DFT results

Compound & Symmetry & Case & Theory & Calculated max. energy gap near E_F [eV] & Calculated gap between the highest occupied and lowest unoccupied levels [eV] & observed \\
\hline
thortveitite-type indium pyrosilicate & - & In-site Pt, 1 in 6 & SCAN+rVV10 & 1.490 & 1.490 & - \\
K₃InP₂ & C2/c, no. 15 & - & HISS & 1.809 & 1.809 & - \\
zinc telluride & - & Zn-site Hf, 1 in 16 & r2SCAN+rVV10 & 1.442 & 0.255 & undoped ZnTe (sphalerite, F-43m): band gap 2.25 eV (at Γ) \\
2H-barium nickel trioxide & - & - & HSE06 & 3.342 & 3.342 & - \\